Within r2SCAN meta-GGA, B3AlP4 (space group Cm, #8) is found to have a density of 2.776 g/cm³, a mean distance to the nearest neighbour of 2.013 Å, a lattice constant a of 11.22 Å, a lattice constant b of 3.347 Å, a lattice constant c of 5.920 Å and a β of the conventional cell of 99.44 °.

NiSi2 (space group Fm-3m, #225) ((110) biaxial strain, ε = -2.4%) was studied in DFT-LDA, where its density equals 5.095 g/cm³, its mean distance to the nearest neighbour equals 2.279 Å, its shortest distance from Si to its first shell of neighbours equals 2.279 Å and its longest distance from Si to its first shell of neighbours equals 2.323 Å. In the lab, unstrained NiSi2 (cubic, Fm-3m) shows a density of 4.83 g/cm³ (298 K).

rock-salt HfC (space group Fm-3m, #225) ((110) biaxial strain, ε = -0.5%) was studied in GGA-PBEsol, where its density equals 13.05 g/cm³, its mean distance to the nearest neighbour equals 2.291 Å, its shortest distance from C to its first shell of neighbours equals 2.291 Å, its longest distance from C to its first shell of neighbours equals 2.300 Å and its strain normal to the (110) plane equals 0.272 %. In the lab, unstrained HfC (face-centred cubic, Fm-3m) shows a density of 12.7 g/cm³ (theoretical density).

Within GGA-PBEsol, Ni3Pt2Mn (space group P4/mmm) is found to have a density of 13.80 g/cm³, a mean distance to the nearest neighbour of 2.541 Å, a lattice constant a of 2.680 Å, a lattice constant c of 10.40 Å and a mean distance from the Ni site to its first shell of neighbours of 2.639 Å.